First-principles data

Formula; Space group; System; Method; Density [g/cm³]; ΔV/V0 vs. the defect-free crystal with equal site count (uncertainty ≥ 0.5 percentage points) [%]
hexagonal WC (tungsten carbide); P-6m2; random distribution of Cu on the W sublattice, 2.9 per 100 lattice sites, or 6% of the W sites; PBEsol; 15.3; -0.3